{"formula": "orthorhombic AlInN₂ (010) [wurtzite (10-10)] covered by hexagonal Nb₂AlC (101̄0)", "xc": "r2SCAN+rVV10", "closest atomic contact across the interface [Å]": 1.87, "potential step due to the interface dipole [eV]": -0.0288}
{"formula": "Pmmn Ag3Sn(001) on Pnma ScAlO3(110)", "xc": "r2SCAN+rVV10 with HSE06 band edges", "remark": "this method failed a lab check: a barrier's change between two metals on one substrate", "electron injection barrier [eV]": 2.99, "hole injection barrier [eV]": 3.54}
{"formula": "Pd₂Ge on a Cd₂SeTe (001) substrate", "xc": "DFT (r2SCAN)", "areal energy density of the interface [J/m2]": 0.789}
{"formula": "junction between AlGaAs (12.5% Al) and AlAsP (31.25% P) on GaAs(110)", "xc": "HSE06 with spin–orbit coupling", "conduction-band offset (AlAs₀.₆₈₇₅P₀.₃₁₂₅ minus Al₀.₁₂₅Ga₀.₈₇₅As) [eV]": -0.0756, "valence-band offset (Al₀.₁₂₅Ga₀.₈₇₅As minus AlAs₀.₆₈₇₅P₀.₃₁₂₅) [eV]": 0.618, "theoretical band gap E_g of Al₀.₁₂₅Ga₀.₈₇₅As [eV]": 1.44, "theoretical band gap E_g of AlAs₀.₆₈₇₅P₀.₃₁₂₅ [eV]": 1.98}
{"formula": "cubic NiAl (111) contact to cubic Ge (111), lattice match 2", "xc": "r2SCAN+rVV10 with HSE06 band edges", "remark": "this method failed a lab check: a barrier's change between two metals on one substrate", "electron injection barrier [eV]": 0.0793, "hole injection barrier [eV]": 0.592}
{"formula": "rhombohedral Ti₂O₃ (0001) covered by fcc Al (111)", "xc": "r2SCAN+rVV10", "closest atomic contact across the interface [Å]": 2.67}
{"formula": "2D heterostructure HfNCl/WS₂", "xc": "r2SCAN+rVV10", "interlayer binding energy [meV/Å^2]": 15.3, "van der Waals gap [Å]": 3.38, "interface dipole barrier [eV]": -0.0797}
{"formula": "VC (110)–Ag (111) interface", "xc": "r2SCAN+rVV10", "interfacial work of separation [J/m2]": 2.45, "adhesion energy W_ad (capped at twice the metal's surface energy) [J/m2]": 2.45, "θ_c [deg]": 12.7, "interlayer distance at the interface [Å]": 2.08}
{"formula": "cubic TiC (100) contact to orthorhombic CaTiO₃ (001)", "xc": "r2SCAN+rVV10 with HSE06 band edges", "remark": "this method failed a lab check: a barrier's change between two metals on one substrate", "electron injection barrier [eV]": 0.419, "hole injection barrier [eV]": 3.51}
{"formula": "orthorhombic Ag₃PS₄ (100) covered by tetragonal Ag₂BaGeS₄ (001)", "xc": "r2SCAN+rVV10", "interfacial work of separation [J/m2]": 0.620, "closest atomic contact across the interface [Å]": 2.54, "potential step due to the interface dipole [eV]": -0.108}
{"formula": "orthorhombic CsCuO (110) on a half-Heusler YNiSb (110) substrate", "xc": "r2SCAN+rVV10 with HSE06 band edges", "valence-band offset (CsCuO minus YNiSb) [eV]": -1.50, "conduction-band offset (CsCuO minus YNiSb) [eV]": 0.290}
{"formula": "2D heterostructure SnS/MoS₂", "xc": "r2SCAN+rVV10", "interlayer binding energy [meV/Å^2]": 19.6, "van der Waals gap [Å]": 3.31, "interface dipole barrier [eV]": -0.174}